DFT results

Within transition-state theory on r²SCAN+rVV10, the reaction O-SnCl* + Sb(SiMe3)3 → O-Sn(Sb(SiMe3)2)* + SiMe3Cl (ligand swap with a co-reactant; following O-H* + SnCl2 → O-SnCl* + HCl; the grafted Sn is bonded to one O and one OH of the surface) on α-cristobalite SiO2(101) with 4.9 single silanols per nm² (1.63 nm² cell) (remark: not checked against measurements) is found to have a log10 of the surface reaction rate constant in s⁻¹, starting from the adsorbed state, at 100 °C of -5.5, a log10 of the surface reaction rate constant in s⁻¹, starting from the adsorbed state, at 200 °C of -1.8, a log10 of the surface reaction rate constant in s⁻¹, starting from the adsorbed state, at 300 °C of 0.7 and a log10 of the surface reaction rate constant in s⁻¹, starting from the adsorbed state, at 400 °C of 2.4.